First-principles data

Crystal  Symmetry  Method  Remark  Result
TaW₄  P1̄  HSE12s+SOC  -  density of states within about 0.4 eV of the Fermi energy 0.275 states/eV per atom
PtTeSe  P3m1  PBEsol  doubtful: it relaxed to a cell whose proportions differ from the given one's by over 8%  density of states within about 0.4 eV of the Fermi energy 0.348 states/eV per atom; ω_max(Γ) of the simulation cell 188.6 cm-1
Au5Zn  P2/m  LDA  -  density of states within about 0.4 eV of the Fermi energy 0.271 states/eV per atom
CuAg₂Ni₃O₆  C2/m  PBEsol  -  density of states within about 0.4 eV of the Fermi energy 0.471 states/eV per atom; spin polarisation of the electronic states near the Fermi level 39.63 %; ω_max(Γ) of the simulation cell 533.7 cm-1; maximum local spin moment 0.874 μ_B